Crystal	Symmetry	Method	Result
La3Ag4In4 intermetallic	Immm, orthorhombic	r2SCAN	principal component of the electric field gradient at the indium site 5.83 ×10²¹ V/m²; In quadrupolar asymmetry parameter ηQ 0.81; magnitude of the In quadrupole coupling constant 109 MHz; highest In NQR frequency 17.1 MHz
Zr2InN	R-3m	r2SCAN	principal component of the electric field gradient at the zirconium site 2.55 ×10²¹ V/m²; Zr quadrupolar asymmetry parameter ηQ 0.00; magnitude of the Zr quadrupole coupling constant 10.9 MHz; highest Zr NQR frequency 3.26 MHz; principal component of the electric field gradient at the indium site -26.6 ×10²¹ V/m²; In quadrupolar asymmetry parameter ηQ 0.00
scandium rhodium palladium boride Sc2Rh4Pd2B	I4/mmm, tetragonal	r2SCAN	principal component of the electric field gradient at the palladium site -4.33 ×10²¹ V/m²; Pd quadrupolar asymmetry parameter ηQ 0.00; magnitude of the Pd quadrupole coupling constant 69.1 MHz; highest Pd NQR frequency 20.7 MHz; principal component of the electric field gradient at the boron site 0.57 ×10²¹ V/m²; B quadrupolar asymmetry parameter ηQ 0.00
iron vanadium oxide FeV2O6	C2/m, monoclinic	r2SCAN+U	principal component of the electric field gradient at the iron site 12.1 ×10²¹ V/m²; Fe quadrupolar asymmetry parameter ηQ 0.42; principal component of the electric field gradient at the vanadium site 4.94 ×10²¹ V/m²; V quadrupolar asymmetry parameter ηQ 0.54; magnitude of the V quadrupole coupling constant 6.21 MHz; highest V NQR frequency 1.29 MHz
barium magnesium ruthenium germanide BaMgRu2Ge2	P4mm, tetragonal	r2SCAN	principal component of the electric field gradient at the barium site -7.81 ×10²¹ V/m²; Ba quadrupolar asymmetry parameter ηQ 0.00; magnitude of the Ba quadrupole coupling constant 44.6 MHz; highest Ba NQR frequency 22.3 MHz; principal component of the electric field gradient at the magnesium site 0.19 ×10²¹ V/m²; Mg quadrupolar asymmetry parameter ηQ 0.00
radium plutonium sulfide Ra2PuS6	P42/nmc, tetragonal	r2SCAN+rVV10	principal component of the electric field gradient at the radium site 15.0 ×10²¹ V/m²; Ra quadrupolar asymmetry parameter ηQ 0.31
lanthanum gallium germanide La2GaGe2	C2/m, monoclinic	r2SCAN	principal component of the electric field gradient at the gallium site -4.73 ×10²¹ V/m²; Ga quadrupolar asymmetry parameter ηQ 0.35; magnitude of the Ga quadrupole coupling constant 19.5 MHz; highest Ga NQR frequency 9.97 MHz
C13H13BrN2O5	P21, monoclinic	r2SCAN+rVV10	principal component of the electric field gradient at the bromine site 72.1 ×10²¹ V/m²; Br quadrupolar asymmetry parameter ηQ 0.02; magnitude of the Br quadrupole coupling constant 538 MHz; highest Br NQR frequency 269 MHz
Ti4ZnSbN2	P-6m2, hexagonal	r2SCAN	principal component of the electric field gradient at the zinc site -10.3 ×10²¹ V/m²; Zn quadrupolar asymmetry parameter ηQ 0.00; magnitude of the Zn quadrupole coupling constant 30.4 MHz; highest Zn NQR frequency 9.13 MHz; principal component of the electric field gradient at the antimony site -21.3 ×10²¹ V/m²; Sb quadrupolar asymmetry parameter ηQ 0.00
Mg3Ag2Al intermetallic	Fd-3m, cubic	r2SCAN	principal component of the electric field gradient at the magnesium site -1.23 ×10²¹ V/m²; Mg quadrupolar asymmetry parameter ηQ 0.27; magnitude of the Mg quadrupole coupling constant 5.90 MHz; highest Mg NQR frequency 1.74 MHz; principal component of the electric field gradient at the silver site 0.31 ×10²¹ V/m²; Ag quadrupolar asymmetry parameter ηQ 0.00
Sr5C4S	Cm, monoclinic	r2SCAN	principal component of the electric field gradient at the sulfur site -2.20 ×10²¹ V/m²; S quadrupolar asymmetry parameter ηQ 0.56; magnitude of the S quadrupole coupling constant 3.69 MHz; highest S NQR frequency 1.94 MHz
Ba2MgRh4Sn3 intermetallic	P-4m2, tetragonal	r2SCAN	principal component of the electric field gradient at the barium site -2.56 ×10²¹ V/m²; Ba quadrupolar asymmetry parameter ηQ 0.22; magnitude of the Ba quadrupole coupling constant 14.6 MHz; highest Ba NQR frequency 7.37 MHz; principal component of the electric field gradient at the magnesium site 0.75 ×10²¹ V/m²; Mg quadrupolar asymmetry parameter ηQ 0.00